Computed values

Calculations on an O vacancy (charge +1; the missing O was bonded to 1 In, 1 Ga and 1 Zn; nearest metals In at 2.0 Å, Ga at 2.1 Å, Zn at 2.2 Å, Ga at 3.3 Å and Ga at 3.7 Å) in a-InGaZnO (In:Ga:Zn = 1:4:1) with HSE06 (remark: not checked against measurements; a learned potential made the glass) yield an energy relative to the average of the states with one more and one fewer electron (positive means this form is never stable) of 0.65 eV.
Calculations on the gas-phase dissociation SnMe3(NC4H8)⁻ → SnMe2(NC4H8) + CH3⁻ (ligand: pyrrolidino) with ωB97M-V//ωB97X-D3(BJ) (remark: not checked against measurements; the ion is at best metastable) yield a ΔE of dissociation at 0 K of 2.32 eV.
Calculations on RuOF* → RuO* + F* on Ru(0001) precovered with 5.9 I/nm² (1.02 nm² cell) with rev-vdW-DF2 (remark: the barrier may be too low, as DFT didn't follow the whole path) yield a stretched Ru-F bond length in the TS geometry (bond breaking) of 2.65 Å, a magnitude of the TS imaginary frequency with the slab atoms held fixed of 47 cm-1, a net Bader charge of the adsorbate at the transition state of -1.00 e and an E<sub>ZPE</sub>(TS) − E<sub>ZPE</sub>(IS) of 0.00 eV.
With HSE06 ΔSCF on r2SCAN+rVV10 geometries, we obtain for a surface Hf atom (bonded to 6 O, and to N of the adsorbate; 1.3 Å below the adsorbate-free surface's top heavy atom) beside intact adsorbed pyridine on bare monoclinic HfO2(-111) (coverage 0.76 per nm²) (remark: its lab check passed, but had no case like this; its calibration, in a metal, may not carry over; less sure for a transition metal in a compound) a Hf 4f7/2 core-electron binding energy (CEBE) from the adsorbate-free substrate's vacuum level on a scale anchored to one measured line of 21.58 eV.